First-principles data

Compound & Symmetry & System & Functional & Remark & Energy of formation [eV/atom] \\
\hline
Ag₂SnAsP & P2/m & 1/1 SL & OFR2 & doubtful: it includes the strain energy of another functional's geometry & 0.11 \\
CsAuS2 & P4/mbm & - & HSE06 & - & -0.61 \\
TiCu₃ & Pmmn & - & AM05 & doubtful: it includes the strain energy of another functional's geometry & -0.09 \\
Cu3Au-type ZrIr₃ & - & - & BEEF-vdW & doubtful: it includes the strain energy of another functional's geometry & -0.74 \\
Ba₂SrMgSe₂S₂ & Pm & 3/3 SL & HSE06 & - & -1.97 \\
TlRbLi₂TeSe & Pm & 4/4 SL & r2SCAN-L & doubtful: it includes the strain energy of another functional's geometry & -1.05 \\
CuAuNiSn2 & P3m1 & - & PET-OMat-S (machine-learned potential) & - & -0.10 \\
ordered Hf₀.₅Zr₀.₅NiCuAl & P3m1 & 1/1 SL & PBEsol & - & -0.52 \\